Simulation summary

1. Au<sub>5</sub>La<sub>5</sub>Rh<sub>2</sub> (#12): r2SCAN mean Bader basin volume V<sub>Bader</sub> of La 22.3 Å³, mean Bader basin volume V<sub>Bader</sub> of Rh 22.3 Å³, mean Bader basin volume V<sub>Bader</sub> of Au 29.6 Å³